When Zr₂N₂O [#12] is calculated with WC (remark: doubtful: it includes the strain energy of another functional's geometry), the ΔH_f is -2.42 eV atom⁻¹.